At the r2SCAN+rVV10 shifted to the HSE06 gap level, orthorhombic BaCaZnAs2 (Cmc2_1) shows a computed absorption onset relative to the band gap of 0.27 eV, an energy at which direct absorption first reaches 10 per micrometre of 2.34 eV, a direct-transition absorption coefficient α(589 nm) of 7.0 per μm and an ideal PCE at 0.5 μm absorber thickness (direct transitions only) of 23.3 %.
At the r2SCAN+rVV10 level, 1T-platinum ditelluride shows an interband contribution to ε_2 at 3 eV of 11 and an interband contribution to ε_2 at 5 eV of 6.2.